compound; system; functional; remark; energy of mixing from PbBi2Te4 and PbSb2Te4 as such sheets [meV/atom]
Pb3Bi2Sb4Te12; two-dimensional crystal; HSE; doubtful: it includes the strain energy of another functional's geometry; -1.766